{"formula": "rhombohedral WMoC", "sg": "R3m", "xc": "DFT (PBE)", "theoretical band gap [eV]": 0.0}
{"formula": "Al5In3Ga4As12", "sg": "P1", "xc": "HSEsol", "theoretical band gap [eV]": 1.3}
{"formula": "RuRhAl2", "sg": "P4/mmm", "case": "(110) surface, 8.4 Å film", "xc": "DFT (LDA)", "theoretical band gap [eV]": 0.0}
{"formula": "tetragonal ThSb2 (thorium diantimonide)", "sg": "P4/nmm", "case": "(100) face, 10.9 Å film", "xc": "DFT (r2SCAN)", "theoretical band gap [eV]": 0.0}
{"formula": "Sr2PtAgAs2", "sg": "P-6m2", "xc": "DFT (PBEsol)", "theoretical band gap [eV]": 0.0}
{"formula": "monoclinic HfTaNbN3", "sg": "Cm", "xc": "DFT (r2SCAN)", "theoretical band gap [eV]": 0.0}
{"formula": "trigonal InGaAlAs3(11-20) surface", "sg": "P3m1", "case": "4.1 Å film", "xc": "DFT (LDA)", "theoretical band gap [eV]": 1.6}
{"formula": "hafnon (hafnium(IV) silicate)", "case": "(110) face, 9.3 Å film", "experiment": "bulk HfSiO4 (amorphous): band gap 6.0 eV", "xc": "PBE0@PBE", "theoretical band gap [eV]": 7.1}